Compound & Space group & System & Method & Remark & Hole capture cross section by direct multiphonon emission at 300 K for the defect in charge state -2 [cm²] & Hole capture cross section by direct multiphonon emission at 150 K for the defect in charge state -2 [cm²] & Hole capture cross section by direct multiphonon emission at 450 K for the defect in charge state -2 [cm²] & Hole capture coefficient Cp at 300 K by direct multiphonon capture, initial charge state -2 [cm³/s] & Ea(σp) near 300 K, q = -2 before capture [eV] \\
\hline
monoclinic HfO2 & P21/c & vacancy of Hf, net spin 1 μB at charge -1 and 0 μB at charge -2, in a metastable form at charge -1 & HSE06 + one-dimensional multiphonon theory & one charge is never the lowest (negative U); the host also self-traps holes; from an extrapolated curve; near or past the s-wave limit, so it only shows fast capture; depends on where the coupling is taken; such values missed their lab check badly, and real capture can be far faster & 1.6e-13 & 2e-13 & 1.4e-13 & 1e-06 & -0.01 \\